DFT results

With DFT (r2SCAN), we obtain for the (11-20) surface of hexagonal NbCuSe2 in P63mc (3.5 Å thin film) a mean nearest-neighbour distance of 2.405 Å, a distance between the top and bottom atomic planes of the slab of 2.721 Å and a closest atom–atom distance of 2.351 Å.
Calculations on substitutional ruthenium on the aluminum site (RuAl) in tetragonal nickel aluminate (NiAl2O4) in I41/amd (1 in every 8 substituted) with DFT (LDA) (remark: doubtful: it includes the strain energy of another functional's geometry) yield a substitution energy of 5.93 eV.
Calculations on substitutional hydrogen on the oxygen site (HO) (6-fold site) in cubic Ca6SnO8 in Fm-3m (1 in every 16 substituted) with mTASK (remark: doubtful) yield a net μ_spin per cell of 0.222 μB and a largest single-site spin moment (m_max) of 0.063 μB.
With r2SCAN+D3(BJ)-ATM+SOC, we obtain for a neutral vacancy on the iridium sublattice (VIr) (site 2 of 3) in tetragonal La2Ir4SbAs3 in P-4m2 (30-atom cell, μ_i = μ_i(pure element)) (remark: doubtful: it includes the strain energy of another functional's geometry) a defect formation energy of 0.26 eV.